First-principles data

| Crystal | Space group | System | Method | Result |
|---|---|---|---|---|
| Cu3Ni2TaO6 | C2/m | - | r2SCAN+U | crystallographic density Dx 7.00 g/cm^3; decomposition energy ΔEd (compound minus competing phases) 21 meV/atom |
| FeSi14H12 | P3 | - | HSE06 | theoretical minimum vertical gap between the valence and conduction bands 2.25 eV |
| CsRh4GeSiAs | P4/mmm | - | r2SCAN | ΔHf -0.64 eV/atom |
| Ba2PbO4 | Cmce | (1 0 0) surface | r2SCAN | γ_surf 0.76 J/m² |
| ScCoP | Pnma | - | r2SCAN | ΔHf -1.15 eV/atom |
| CsPt2Si2 | Fmmm | - | r2SCAN | mean atomic volume 25.6 Å3/atom |
| Cs2RbIn2AlSe6 | C2 | - | r2SCAN+rVV10 | crystallographic density Dx 4.51 g/cm^3; decomposition energy ΔEd (compound minus competing phases) 34 meV/atom; atomization energy per atom 3.49 eV/atom |
| MoIr5Pt3 | R-3m | - | r2SCAN | K0 327 GPa |